Simulation summary

[ωB97M-V//ωB97X-D3(BJ)] gas-phase silylation TaH3Cp2 + Si2H6 → TaH2(SiH3)Cp2 + SiH4: Eckart-barrier tunneling enhancement factor at the highest saddle point at 100 °C = 1, Eckart-barrier tunneling enhancement factor at the highest saddle point at 200 °C = 1, Eckart-barrier tunneling enhancement factor at the highest saddle point at 300 °C = 1, Eckart-barrier tunneling enhancement factor at the highest saddle point at 400 °C = 1
[ωB97M-V//ωB97X-D3(BJ)] gas-phase abstraction channel Ir(EtCp)(CO)2 + NH₂ → Ir(cyclo[C(CHCH₃)CHCHCHCH])(CO)₂ + NH₃: Eckart-barrier tunneling enhancement factor at the highest saddle point at 100 °C = 6.4, Eckart-barrier tunneling enhancement factor at the highest saddle point at 200 °C = 3.2, Eckart-barrier tunneling enhancement factor at the highest saddle point at 300 °C = 2.2, Eckart-barrier tunneling enhancement factor at the highest saddle point at 400 °C = 1.8
[ωB97M-V//ωB97X-D3(BJ)] oxidative addition Pt(CH₂CHCH₂)₂(g) + N₂H₄(g) → Pt(CH₂CHCH₂)₂(NH₂)₂(g) (remark: spin-contaminated): Eckart-barrier tunneling enhancement factor at the highest saddle point at 100 °C = 1.4, Eckart-barrier tunneling enhancement factor at the highest saddle point at 200 °C = 1.2, Eckart-barrier tunneling enhancement factor at the highest saddle point at 300 °C = 1.2, Eckart-barrier tunneling enhancement factor at the highest saddle point at 400 °C = 1.1
[ωB97M-V//ωB97X-D3(BJ)] gas-phase protolysis Pt(CH3)3Cp + HBr → Pt(CH3)2CpBr + CH4: Eckart-barrier tunneling enhancement factor at the highest saddle point at 100 °C = 1.4, Eckart-barrier tunneling enhancement factor at the highest saddle point at 200 °C = 1.2, Eckart-barrier tunneling enhancement factor at the highest saddle point at 300 °C = 1.2, Eckart-barrier tunneling enhancement factor at the highest saddle point at 400 °C = 1.1
[ωB97M-V//ωB97X-D3(BJ)] protonolysis channel of the gas-phase ReF₆ + (CH₃)₂NNH₂ reaction leading to Re(CH₃N(CH₃)NH)F₅ + HF: Eckart-barrier tunneling enhancement factor at the highest saddle point at 100 °C = 1, Eckart-barrier tunneling enhancement factor at the highest saddle point at 200 °C = 1, Eckart-barrier tunneling enhancement factor at the highest saddle point at 300 °C = 1, Eckart-barrier tunneling enhancement factor at the highest saddle point at 400 °C = 1
[ωB97M-V//ωB97X-D3(BJ)] gas-phase protolysis Rh(EtCp)(chd) + N2H4 → Rh(NH2NH)(chd) + EtCpH, EtCpH: 1-ethylcyclopentadiene, chd: 1,3-cyclohexadiene: Eckart-barrier tunneling enhancement factor at the highest saddle point at 100 °C = 1.2, Eckart-barrier tunneling enhancement factor at the highest saddle point at 200 °C = 1.1, Eckart-barrier tunneling enhancement factor at the highest saddle point at 300 °C = 1.1, Eckart-barrier tunneling enhancement factor at the highest saddle point at 400 °C = 1
[ωB97M-V//ωB97X-D3(BJ)] the gas-phase protolysis SiCl3I + HI → SiCl2I2 + HCl: Eckart-barrier tunneling enhancement factor at the highest saddle point at 100 °C = 1.1, Eckart-barrier tunneling enhancement factor at the highest saddle point at 200 °C = 1.1, Eckart-barrier tunneling enhancement factor at the highest saddle point at 300 °C = 1, Eckart-barrier tunneling enhancement factor at the highest saddle point at 400 °C = 1
[ωB97M-V//ωB97X-D3(BJ)] oxidative addition Ir(CH₂CHCH₂)(CO)₃(g) + CH₃CH₂I(g) → Ir(CH₂CHCH₂)(C₂H₅)I(CO)₃(g): Eckart-barrier tunneling enhancement factor at the highest saddle point at 100 °C = 1.1, Eckart-barrier tunneling enhancement factor at the highest saddle point at 200 °C = 1.1, Eckart-barrier tunneling enhancement factor at the highest saddle point at 300 °C = 1.1, Eckart-barrier tunneling enhancement factor at the highest saddle point at 400 °C = 1
[ωB97M-V//ωB97X-D3(BJ)] gas-phase protolysis Ti(CH₃CH(CH₃)O)4 + CH₃OH → Ti(CH₃CH(CH₃)O)3(CH₃O) + CH₃CH(CH₃)OH: Eckart-barrier tunneling enhancement factor at the highest saddle point at 100 °C = 1, Eckart-barrier tunneling enhancement factor at the highest saddle point at 200 °C = 1, Eckart-barrier tunneling enhancement factor at the highest saddle point at 300 °C = 1, Eckart-barrier tunneling enhancement factor at the highest saddle point at 400 °C = 1
[ωB97M-V//ωB97X-D3(BJ)] insertion channel of the gas-phase GeH₂ + SiHCl₃ reaction leading to GeH₃SiCl₃: Eckart-barrier tunneling enhancement factor at the highest saddle point at 100 °C = 1, Eckart-barrier tunneling enhancement factor at the highest saddle point at 200 °C = 1, Eckart-barrier tunneling enhancement factor at the highest saddle point at 300 °C = 1, Eckart-barrier tunneling enhancement factor at the highest saddle point at 400 °C = 1
[ωB97M-V//ωB97X-D3(BJ)] oxidative addition RhCl(CO)₂(g) + GeH₄(g) → RhH(GeH₃)Cl(CO)₂(g): Eckart-barrier tunneling enhancement factor at the highest saddle point at 100 °C = 1, Eckart-barrier tunneling enhancement factor at the highest saddle point at 200 °C = 1, Eckart-barrier tunneling enhancement factor at the highest saddle point at 300 °C = 1, Eckart-barrier tunneling enhancement factor at the highest saddle point at 400 °C = 1
[ωB97M-V//ωB97X-D3(BJ)] bimolecular gas-phase O-transfer step from PtCl₂(CO)₂ + N₂O to PtOCl₂(CO)₂ + N₂: Eckart tunneling enhancement factor at 100 °C for the highest TS of the reaction on the triplet surface = 1.4, Eckart tunneling enhancement factor at 200 °C for the highest TS of the reaction on the triplet surface = 1.2, Eckart tunneling enhancement factor at 300 °C for the highest TS of the reaction on the triplet surface = 1.2, Eckart tunneling enhancement factor at 400 °C for the highest TS of the reaction on the triplet surface = 1.1
[ωB97M-V//ωB97X-D3(BJ)] the gas-phase ligand exchange SiH2(CH3)2 + SiH4 → SiH3CH3 + SiH3CH3: Eckart-barrier tunneling enhancement factor at the highest saddle point at 100 °C = 1.2, Eckart-barrier tunneling enhancement factor at the highest saddle point at 200 °C = 1.1, Eckart-barrier tunneling enhancement factor at the highest saddle point at 300 °C = 1.1, Eckart-barrier tunneling enhancement factor at the highest saddle point at 400 °C = 1.1
[ωB97M-V//ωB97X-D3(BJ)] gas-phase reaction RuF₅ + CH₃CH₂OH → Ru(CH₃CH₂O)F₄ + HF: Eckart-barrier tunneling enhancement factor at the highest saddle point at 100 °C = 1, Eckart-barrier tunneling enhancement factor at the highest saddle point at 200 °C = 1, Eckart-barrier tunneling enhancement factor at the highest saddle point at 300 °C = 1, Eckart-barrier tunneling enhancement factor at the highest saddle point at 400 °C = 1
[ωB97M-V//ωB97X-D3(BJ) (ωB97X-V for some structures)] the gas-phase protolysis Ru(Me-amd)2(CO)2 + HN(CH3)2 → Ru(N(CH3)2)(Me-amd)(CO)2 + HMe-amd, HMe-amd: N,N'-dimethylacetamidine, Me-amd: N,N'-dimethylacetamidinate: Eckart-barrier tunneling enhancement factor at the highest saddle point at 100 °C = 1, Eckart-barrier tunneling enhancement factor at the highest saddle point at 200 °C = 1, Eckart-barrier tunneling enhancement factor at the highest saddle point at 300 °C = 1, Eckart-barrier tunneling enhancement factor at the highest saddle point at 400 °C = 1
[ωB97M-V//ωB97X-D3(BJ)] gas-phase reaction MoO₂Br₂ + CH₃SH → MoO₂(CH₃S)Br + HBr: Eckart-barrier tunneling enhancement factor at the highest saddle point at 100 °C = 1.1, Eckart-barrier tunneling enhancement factor at the highest saddle point at 200 °C = 1, Eckart-barrier tunneling enhancement factor at the highest saddle point at 300 °C = 1, Eckart-barrier tunneling enhancement factor at the highest saddle point at 400 °C = 1
[ωB97M-V//ωB97X-D3(BJ)] oxidative addition RhCl₃(g) + CH₃CH₂I(g) → Rh(C₂H₅)Cl₃I(g): Eckart tunneling enhancement factor at 100 °C for the highest TS of the reaction on the triplet surface = 1.1, Eckart tunneling enhancement factor at 200 °C for the highest TS of the reaction on the triplet surface = 1, Eckart tunneling enhancement factor at 300 °C for the highest TS of the reaction on the triplet surface = 1, Eckart tunneling enhancement factor at 400 °C for the highest TS of the reaction on the triplet surface = 1
[ωB97M-V//ωB97X-D3(BJ)] bimolecular gas-phase abstraction step CF₃ + SiH(CH₃)₃ → CHF₃ + Si(CH₃)₃: Eckart-barrier tunneling enhancement factor at the highest saddle point at 100 °C = 1.8, Eckart-barrier tunneling enhancement factor at the highest saddle point at 200 °C = 1.5, Eckart-barrier tunneling enhancement factor at the highest saddle point at 300 °C = 1.3, Eckart-barrier tunneling enhancement factor at the highest saddle point at 400 °C = 1.2
[ωB97M-V//ωB97X-D3(BJ)] bimolecular gas-phase abstraction step O + In(CH₃)₃ → In(CH₂)(CH₃)₂ + OH: Eckart-barrier tunneling enhancement factor at the highest saddle point at 100 °C = 1, Eckart-barrier tunneling enhancement factor at the highest saddle point at 200 °C = 1, Eckart-barrier tunneling enhancement factor at the highest saddle point at 300 °C = 1, Eckart-barrier tunneling enhancement factor at the highest saddle point at 400 °C = 1
[ωB97M-V//ωB97X-D3(BJ)] gas-phase oxidative addition Rh(C₂H₄)₂(acac) + HI -> RhH(C₂H₄)₂(acac)I (acac = acetylacetonate), acac: acetylacetonate: Eckart-barrier tunneling enhancement factor at the highest saddle point at 100 °C = 1, Eckart-barrier tunneling enhancement factor at the highest saddle point at 200 °C = 1, Eckart-barrier tunneling enhancement factor at the highest saddle point at 300 °C = 1, Eckart-barrier tunneling enhancement factor at the highest saddle point at 400 °C = 1
[ωB97M-V//ωB97X-D3(BJ)] gas-phase abstraction Rh(MeCp)(chd) + Cl → Rh(cyclo[C(CH2)CHCHCHCH])(chd) + HCl, chd: 1,3-cyclohexadiene: Eckart-barrier tunneling enhancement factor at the highest saddle point at 100 °C = 1, Eckart-barrier tunneling enhancement factor at the highest saddle point at 200 °C = 1, Eckart-barrier tunneling enhancement factor at the highest saddle point at 300 °C = 1, Eckart-barrier tunneling enhancement factor at the highest saddle point at 400 °C = 1
[ωB97M-V//ωB97X-D3(BJ)] gas-phase reaction Ga(C₂H₅)(CH₃O)₂ + CH₃OH → Ga(CH₃O)₃ + C₂H₆: Eckart-barrier tunneling enhancement factor at the highest saddle point at 100 °C = 5.1, Eckart-barrier tunneling enhancement factor at the highest saddle point at 200 °C = 2.5, Eckart-barrier tunneling enhancement factor at the highest saddle point at 300 °C = 1.8, Eckart-barrier tunneling enhancement factor at the highest saddle point at 400 °C = 1.5
[ωB97M-V//ωB97X-D3(BJ)] oxidative addition MoI₄(g) + CH₃OH(g) → MoH(CH₃O)I₄(g) (remark: spin-contaminated): Eckart tunneling correction factor for the highest transition state on the singlet pathway at 100 °C = 1.6, Eckart tunneling correction factor for the highest transition state on the singlet pathway at 200 °C = 1.3, Eckart tunneling correction factor for the highest transition state on the singlet pathway at 300 °C = 1.2, Eckart tunneling correction factor for the highest transition state on the singlet pathway at 400 °C = 1.2
[ωB97M-V//ωB97X-D3(BJ)] gas-phase reaction Sn(CH₃O)₃Cl + CH₃OH → Sn(CH₃O)₄ + HCl: Eckart-barrier tunneling enhancement factor at the highest saddle point at 100 °C = 1, Eckart-barrier tunneling enhancement factor at the highest saddle point at 200 °C = 1, Eckart-barrier tunneling enhancement factor at the highest saddle point at 300 °C = 1, Eckart-barrier tunneling enhancement factor at the highest saddle point at 400 °C = 1
[ωB97M-V//ωB97X-D3(BJ)] vapor-phase ligand metathesis of BCl(CH₃)₂ with Al(CH₃)₃ giving B(CH₃)₃ and Al(CH₃)₂Cl: Eckart-barrier tunneling enhancement factor at the highest saddle point at 100 °C = 1, Eckart-barrier tunneling enhancement factor at the highest saddle point at 200 °C = 1, Eckart-barrier tunneling enhancement factor at the highest saddle point at 300 °C = 1, Eckart-barrier tunneling enhancement factor at the highest saddle point at 400 °C = 1
[ωB97M-V//ωB97X-D3(BJ)] the gas-phase protolysis Sn(OH)2Cl2 + H2O → Sn(OH)3Cl + HCl: Eckart-barrier tunneling enhancement factor at the highest saddle point at 100 °C = 1, Eckart-barrier tunneling enhancement factor at the highest saddle point at 200 °C = 1, Eckart-barrier tunneling enhancement factor at the highest saddle point at 300 °C = 1, Eckart-barrier tunneling enhancement factor at the highest saddle point at 400 °C = 1
[ωB97M-V//ωB97X-D3(BJ)] gas-phase abstraction Ti(N(CH3)2)2Cl2 + H → Ti(N(CH3)2)2Cl + HCl: Eckart-barrier tunneling enhancement factor at the highest saddle point at 100 °C = 91, Eckart-barrier tunneling enhancement factor at the highest saddle point at 200 °C = 13, Eckart-barrier tunneling enhancement factor at the highest saddle point at 300 °C = 5.4, Eckart-barrier tunneling enhancement factor at the highest saddle point at 400 °C = 3.3
[ωB97M-V//ωB97X-D3(BJ)] bimolecular gas-phase abstraction step O + Sn(CH₃)₄ → Sn(CH₂)(CH₃)₃ + OH: Eckart-barrier tunneling enhancement factor at the highest saddle point at 100 °C = 3.9, Eckart-barrier tunneling enhancement factor at the highest saddle point at 200 °C = 2.4, Eckart-barrier tunneling enhancement factor at the highest saddle point at 300 °C = 1.9, Eckart-barrier tunneling enhancement factor at the highest saddle point at 400 °C = 1.6
[ωB97M-V//ωB97X-D3(BJ)] the gas-phase protolysis MoF5 + HN(CH3)2 → Mo(N(CH3)2)F4 + HF: Eckart-barrier tunneling enhancement factor at the highest saddle point at 100 °C = 1, Eckart-barrier tunneling enhancement factor at the highest saddle point at 200 °C = 1, Eckart-barrier tunneling enhancement factor at the highest saddle point at 300 °C = 1, Eckart-barrier tunneling enhancement factor at the highest saddle point at 400 °C = 1
[ωB97M-V//ωB97X-D3(BJ)] protonolysis channel of the gas-phase In(CH₃)₃ + (CH₃)₃CNH₂ reaction leading to In((CH₃)₃CNH)(CH₃)₂ + CH₄: Eckart-barrier tunneling enhancement factor at the highest saddle point at 100 °C = 7.9, Eckart-barrier tunneling enhancement factor at the highest saddle point at 200 °C = 3.2, Eckart-barrier tunneling enhancement factor at the highest saddle point at 300 °C = 2.1, Eckart-barrier tunneling enhancement factor at the highest saddle point at 400 °C = 1.7
[ωB97M-V//ωB97X-D3(BJ)] the gas-phase protolysis Ta(CH3O)3(OH)2 + H2O → Ta(CH3O)2(OH)3 + CH3OH: Eckart-barrier tunneling enhancement factor at the highest saddle point at 100 °C = 1, Eckart-barrier tunneling enhancement factor at the highest saddle point at 200 °C = 1, Eckart-barrier tunneling enhancement factor at the highest saddle point at 300 °C = 1, Eckart-barrier tunneling enhancement factor at the highest saddle point at 400 °C = 1
[ωB97M-V//ωB97X-D3(BJ)] bimolecular gas-phase abstraction step NH₂ + Ta(CH₃)₃Cl₂ → NH₃ + Ta(CH₂)(CH₃)₂Cl₂: Eckart-barrier tunneling enhancement factor at the highest saddle point at 100 °C = 2.3, Eckart-barrier tunneling enhancement factor at the highest saddle point at 200 °C = 1.7, Eckart-barrier tunneling enhancement factor at the highest saddle point at 300 °C = 1.4, Eckart-barrier tunneling enhancement factor at the highest saddle point at 400 °C = 1.3